First-principles data

PBE0-D3(BJ)//ωB97X-D3(BJ) predicts that the vapor-phase ligand metathesis of TiHF3 with BH3 giving TiH2F2 and BH2F (remark: not checked against measurements) has a Δ_rH(298 K) of 68.0 kJ mol⁻¹.
CCSD(T)//ωB97X-D3(BJ) gives the abstraction reaction SnCl2 + CH3 → SnCl + CH3Cl in the gas phase a Δ_rH(298 K) of 50.9 kJ mol⁻¹.
PW6B95-D3(BJ)//ωB97X-D3(BJ) predicts that the gas-phase reaction ScBr2Cl + HCl → ScBrCl2 + HBr (remark: the same calculation in ωB97M-V missed its lab check on transition metals' reaction enthalpies) has a Δ_rH(298 K) of 1.1 kJ mol⁻¹.
PBE0-D3(BJ)//ωB97X-D3(BJ) gives the gas-phase reaction Mo(OH)Cl4 + H2O → Mo(OH)2Cl3 + HCl (remark: the same calculation in ωB97M-V missed its lab check on transition metals' reaction enthalpies) a Δ_rH(298 K) of 0.8 kJ mol⁻¹.
PBE0-D3(BJ)//ωB97X-D3(BJ) predicts that the vapor-phase ligand metathesis of TaH2Br3 with BH3 giving TaH3Br2 and BH2Br (remark: not checked against measurements) has a Δ_rH(298 K) of 64.2 kJ mol⁻¹.
r2SCAN-D4//ωB97X-D3(BJ) gives the gas-phase insertion SiH(N(CH3)2)3 + SiCl2 → CH3N(CH3)Si(N(CH3)2)(SiHCl2)N(CH3)CH3 a Δ_rH(298 K) of -158.6 kJ mol⁻¹.
ωB97M-V//ωB97X-D3(BJ) predicts that the gas-phase reaction In(CH3)2(OH) + H2O → In(CH3)(OH)2 + CH4 has a Δ_rH(298 K) of -52.8 kJ mol⁻¹, a Gibbs free energy of reaction at 100 °C and 1 bar of -45.9 kJ mol⁻¹, a Gibbs free energy of reaction at 200 °C and 1 bar of -44.3 kJ mol⁻¹, a Gibbs free energy of reaction at 300 °C and 1 bar of -42.6 kJ mol⁻¹ and a Gibbs free energy of reaction at 400 °C and 1 bar of -41.0 kJ mol⁻¹.
r2SCAN-D4//ωB97X-D3(BJ) gives the gas-phase protolysis SiH2I2 + HN(CH3)2 → SiH2IN(CH3)2 + HI a Δ_rH(298 K) of 5.5 kJ mol⁻¹.
CCSD(T)//ωB97X-D3(BJ) predicts that the vapor-phase ligand metathesis of SiH3N(CH3)2 with TiCl4 giving SiH2ClN(CH3)2 and TiHCl3 (remark: not checked against measurements) has a Δ_rH(298 K) of 60.3 kJ mol⁻¹.
ωB97M-V//ωB97X-D3(BJ) gives the gas-phase reaction Nb(CH3O)F4 + CH3OH → Nb(CH3O)2F3 + HF (remark: this method missed its lab check on transition metals' reaction enthalpies) a Δ_rH(298 K) of 15.8 kJ mol⁻¹, a Gibbs free energy of reaction at 100 °C and 1 bar of 24.5 kJ mol⁻¹, a Gibbs free energy of reaction at 200 °C and 1 bar of 27.0 kJ mol⁻¹, a Gibbs free energy of reaction at 300 °C and 1 bar of 29.3 kJ mol⁻¹ and a Gibbs free energy of reaction at 400 °C and 1 bar of 31.6 kJ mol⁻¹.
PW6B95-D3(BJ)//ωB97X-D3(BJ) gives the vapor-phase abstraction reaction of Ga(C2H5)3 with chlorine atoms producing Ga(C2H4)(C2H5)2 and HCl a Δ_rH(298 K) of -66.7 kJ mol⁻¹.
CCSD(T)//ωB97X-D3(BJ) predicts that the vapor-phase ligand metathesis of AlF3 with SnCl4 giving AlClF2 and SnCl3F (remark: not checked against measurements) has a Δ_rH(298 K) of 57.6 kJ mol⁻¹.